Calculated properties

interstitial O near the interface of amorphous Al2O3 on bixbyite In2O3(001) (7.5 Å into the bixbyite In2O3 from interface 1, bonded to 1 In + 2 O at charge +2, bonded to 4 In at charge -2) was studied in TASK (remark: one site in one model; the defect moves or rebonds away from this site; its depth differs with its charge; the same calculation in HSE06 missed its lab check), where its thermodynamic charge transition level ε(0/-2) above the valence-band maximum of bixbyite In2O3 equals 1.66 eV.